| Compound | Symmetry | System | Method | Remark | Result |
|---|---|---|---|---|---|
| NH3 on clean diamond(100) with an (2×1) reconstruction of unbuckled dimers | - | adsorbed as the whole molecule, 0.99 per square nanometre | HSE06-D3//r2SCAN+rVV10 | the same calculation in r2SCAN+rVV10 missed its lab check | adsorption energy (negative if bound) -0.94 eV |
| *HCO → *CO + *H over Ni(111) | - | - | r2SCAN+rVV10//rev-vdW-DF2 | not checked against measurements | reaction energy (each species adsorbed separately) -1.22 eV |
| C3H6NO3⁻ binding to [Al(H2O)6]³⁺ in water to give [Al(C3H6NO3)(H2O)4]²⁺ with release of 2 H2O | - | ligand, in any protonation state: L-serinate | ωB97M-V/SMD//B3LYP-D4 with 12 explicit outer waters | this method missed its lab check; the method's mean absolute error on like measurements is 1.8 log units | log10 of the binding constant at 25 °C 6.8; standard Gibbs energy of reaction at 25 °C -38.6 kJ/mol |
| low-density amorphous structure of InGaZnO4 at 5.24 grams per cubic centimetre | - | O atom (bonded to 3 In; 3.71 Å from the defect) at an O vacancy (charge 0; the missing O was bonded to 1 In, 1 Ga and 1 Zn; nearest metals Zn at 1.6 Å, Ga at 1.8 Å, In at 2.5 Å, Zn at 2.6 Å and In at 3.1 Å) | r²SCAN | such values missed their lab check; a learned potential made the glass | quadrupole coupling C_Q of ¹⁷O 4.62 MHz; field-gradient asymmetry η 0.57 |
| Si-I | - | Na_{i}–Pt_{Si} complex, spin state with total moment 1 μB for defect charge +2 and 0 μB for defect charge +1 | HSE | the spin is unsure; the pair isn't bound at some charges; one charge would lose its carrier to a band | mass-weighted displacement ΔQ between the charge states (+2/+1) 2.34 amu^½ Å; largest displacement of an atom between the charge states (+2/+1) 0.15 Å |
| thermal ALD of Rh on Rh(111) using RhH(PF3)4 and CH3OH | - | doses: 10 Pa for 2 s then 100 Pa for 10 s, with 5 s purges | a mean-field microkinetic model on optB88-vdW//rev-vdW-DF2 (worse than guessing on published processes) | this model missed its lab check; unlimited, CVD-like growth from an endless supply of gas, with solid Rh2P favoured; the precursor alone deposits more if its residues can form a compound | net Rh growth per cycle (300 °C) 0.19 atoms/nm²; net Rh growth per cycle (400 °C) 0.15 atoms/nm² |
| amorphous silicon oxycarbide with 9% C and without H, containing one interstitial Al atom | - | in charge state +1, E_F = (E_VBM + E_CBM)/2, averaged over the most favourable site per cell | r2SCAN+rVV10 on r2SCAN geometries | not checked against measurements; the glass is a bond-switching model; the glass settled further in some cells | solution energy (against bulk Al) 0.46 eV; solution energy (against a free Al atom) -3.28 eV |
| single Ca atom on freestanding graphene containing a 21.8° tilt grain boundary composed of 5-7 rings | - | adsorption site, 96-atom periodic sheet | r2SCAN+rVV10 | - | work function (on the atom's side) 3.20 eV |
| isolated slab with 6 metal-atom layers built from bulk P42/nmc HfO2 in the (110) orientation | - | indexed with a = 3.6 Å, b = 3.6 Å, c = 5.2 Å, 2 × (O → 2 F) per 26 Å² surface cell on each side | r2SCAN+rVV10 | not checked against measurements; it may have no barrier to the lower form; only metastable | mean cation Bader charge in cation layer 1 (counted from the surface, mean of both faces) 2.76 e; mean cation Bader charge in cation layer 2 (counted from the surface, mean of both faces) 2.67 e; mean cation Bader charge in cation layer 3 (counted from the surface, mean of both faces) 2.67 e |
| bare Ru(0001) | - | reaction [CH3O3S]* + Hf(NMe2)4 → NMe2* + [CH3O3S]Hf(NMe2)3* (Hf(NMe2)4 = tetrakis(dimethylamido)hafnium) at a full inhibitor layer of methanesulfonic acid (bound by MeSO3H → CH3SO3* + ½ H2; 5.7 per nm²), less one molecule per cell,, 1.57 nm² cell | rev-vdW-DF2//r2SCAN+rVV10 | not checked against measurements | transition-state energy (relative to the separated reactants) 1.14 eV; activation barrier (from the adsorbed state) 2.27 eV |
| gas-phase reaction SiH3(NHEt) → SiH4 + HN=CHMe | - | - | ωB97M(2)//PBE0-D3(BJ) | not checked against measurements | activation enthalpy at 298 K (one step) 321.6 kJ/mol |
| alpha-Al2O3 | R-3c | Ge on Al's site, charge -3, Ge relaxed off the site, no free-carrier scattering, 1e20 defects/cm³ | PBEsol (partly with r2SCAN force constants) + T-matrix and Boltzmann transport | the same calculation in r2SCAN missed its lab check on dopants that give free carriers; the defect's scattering is probably a little low; may not be converged in the phonon mesh | lattice thermal conductivity at 300 K (perpendicular to c) 21.0 W/(m K); lattice thermal conductivity at 300 K (along c) 20.5 W/(m K) |